* Sc2TiO5 in Cmcm, at 600 K: DFT (r2SCAN) median phonon mean free path for heat conduction 15 nm, median speed of heat-carrying phonons 4.2 km s⁻¹, median τph (heat carriers) 2.9 ps
* O3-NiO2, at 600 K: r²SCAN+U+rVV10 median phonon mean free path for heat conduction 73 nm, median speed of heat-carrying phonons 5.4 km s⁻¹, median τph (heat carriers) 12 ps
* Sc2Se2S in Immm, at 300 K: DFT (r2SCAN) median phonon mean free path for heat conduction 35 nm, median speed of heat-carrying phonons 2.8 km s⁻¹, median τph (heat carriers) 12 ps
* YScO3 in P6_3cm, at 600 K: DFT (r2SCAN) median phonon mean free path for heat conduction 29 nm, median speed of heat-carrying phonons 3.8 km s⁻¹, median τph (heat carriers) 6.4 ps
* Ga5P3Te3 in Pmm2, at 300 K: r²SCAN+rVV10 median phonon mean free path for heat conduction 55 nm, median speed of heat-carrying phonons 1.8 km s⁻¹, median τph (heat carriers) 33 ps
* FeInF6 in P-31c, at 300 K: r²SCAN+U median phonon mean free path for heat conduction 23 nm, median speed of heat-carrying phonons 2.6 km s⁻¹, median τph (heat carriers) 9.2 ps
* Ga2Te3 in Imm2, at 600 K: r²SCAN+rVV10 median phonon mean free path for heat conduction 12 nm, median speed of heat-carrying phonons 1.5 km s⁻¹, median τph (heat carriers) 8.2 ps
* Pr3WO6(BO3) in P6_3, at 600 K: DFT (r2SCAN) median phonon mean free path for heat conduction 14 nm, median speed of heat-carrying phonons 2.7 km s⁻¹, median τph (heat carriers) 4.2 ps
* Cr5B3 in I4/mcm, at 600 K: DFT (r2SCAN) median phonon mean free path for heat conduction 65 nm, median speed of heat-carrying phonons 4.8 km s⁻¹, median τph (heat carriers) 14 ps
* CaAl2Sb2O7 in R32, at 300 K: DFT (r2SCAN) median phonon mean free path for heat conduction 35 nm, median speed of heat-carrying phonons 2.7 km s⁻¹, median τph (heat carriers) 13 ps
* Al3BC3 in P6_3cm, at 300 K: DFT (r2SCAN) median phonon mean free path for heat conduction 370 nm, median speed of heat-carrying phonons 5.7 km s⁻¹, median τph (heat carriers) 53 ps
* Sr2HfO4 in P4_2/ncm, at 300 K: DFT (r2SCAN) median phonon mean free path for heat conduction 5.9 nm, median speed of heat-carrying phonons 2.7 km s⁻¹, median τph (heat carriers) 2.9 ps
* BiCuO2 in P2_1/m, at 600 K: r²SCAN+rVV10 median phonon mean free path for heat conduction 22 nm, median speed of heat-carrying phonons 2.1 km s⁻¹, median τph (heat carriers) 9.5 ps
* BaCrSn2F8 in P-1, at 300 K: r²SCAN+U+rVV10 median phonon mean free path for heat conduction 7.5 nm, median speed of heat-carrying phonons 1.9 km s⁻¹, median τph (heat carriers) 3.7 ps
* AgScSi2O6 in C2/c, at 300 K: DFT (r2SCAN) median phonon mean free path for heat conduction 3.8 nm, median speed of heat-carrying phonons 2.3 km s⁻¹, median τph (heat carriers) 1.6 ps
* La3Y2Ga3O12 in Ia-3d, at 300 K: DFT (r2SCAN) median phonon mean free path for heat conduction 76 nm, median speed of heat-carrying phonons 3.0 km s⁻¹, median τph (heat carriers) 17 ps
* GaZrSbO6 in P4_2nm, at 600 K: DFT (r2SCAN) median phonon mean free path for heat conduction 14 nm, median speed of heat-carrying phonons 3.7 km s⁻¹, median τph (heat carriers) 3.5 ps
* Cu2CoSnSe4 in I-42m, at 300 K: DFT (r2SCAN) median phonon mean free path for heat conduction 170 nm, median speed of heat-carrying phonons 2.2 km s⁻¹, median τph (heat carriers) 61 ps
* MgO in P6_3/mmc, at 600 K: DFT (r2SCAN) median phonon mean free path for heat conduction 5.5 nm, median speed of heat-carrying phonons 4.7 km s⁻¹, median τph (heat carriers) 1.1 ps
* O3-NaScO2, at 300 K: DFT (r2SCAN) median phonon mean free path for heat conduction 16 nm, median speed of heat-carrying phonons 4.4 km s⁻¹, median τph (heat carriers) 3.5 ps
* CsPrHgSe3 in Cmcm, at 300 K: r²SCAN+rVV10 median phonon mean free path for heat conduction 10 nm, median speed of heat-carrying phonons 1.4 km s⁻¹, median τph (heat carriers) 9.1 ps
* Rb3BAs2 in C2/c, at 300 K: r²SCAN+rVV10 median phonon mean free path for heat conduction 10 nm, median speed of heat-carrying phonons 1.6 km s⁻¹, median τph (heat carriers) 5.7 ps
* delafossite CuFeO2, at 300 K: r²SCAN+U median phonon mean free path for heat conduction 95 nm, median speed of heat-carrying phonons 3.8 km s⁻¹, median τph (heat carriers) 24 ps
* cubic perovskite BaRuO3, at 300 K: DFT (r2SCAN) median phonon mean free path for heat conduction 14 nm, median speed of heat-carrying phonons 3.2 km s⁻¹, median τph (heat carriers) 5.8 ps